Simulation summary

Crystal & Symmetry & Case & Functional & Result \\
\hline
Cs2AuMnBr6 & I4/mmm & - & PBE0 & calculated highest occupied to lowest unoccupied eigenvalue gap 1.379 eV; largest local spin magnetic moment μ_spin 4.117 μ_B \\
ordered Hf0.5Zr0.5STe & - & Sb-for-Te substitution (SbTe) in a sheet, 12.5% Sb-doped & HSE06 & calculated highest occupied to lowest unoccupied eigenvalue gap 0.000 eV \\